First-principles data

Calculations on an In atom (neighbours O at 2.10, 2.10, 2.19, 2.21, 2.22 and 2.35 Å; nearest metal In at 3.23 Å; 4.65 Å from the defect) at an O vacancy with one H 2.4 Å away (charge 0; as H on metal; the missing O was bonded to 2 In and 1 Zn; the metals nearest to the vacant site are In at 1.9 Å, In at 2.3 Å, Zn at 2.4 Å, In at 3.2 Å and Zn at 3.3 Å) in amorphous InGaZnO4 of low density (5.53 g/cm³) with DFT-r2SCAN (remark: not checked against measurements; a learned potential made the glass; this method's Ga and In couplings were 30 to 70% too small in two measured radicals; the isotropic part lacks core polarization; this form is never the stable one in HSE06) yield a ¹¹⁵In Fermi contact hyperfine coupling of 76.4 MHz, a weakest principal hyperfine coupling to the indium-115 nucleus of 75.3 MHz, a ¹¹⁵In HFCC (intermediate-magnitude principal component) of 75.9 MHz and a strongest principal hyperfine coupling to the indium-115 nucleus of 78.0 MHz.